Computed values

formula; space group; system; method; specific surface energy [J m-2]
HfZnAl2; P4/mmm; (212) surface; r2SCAN; 1.81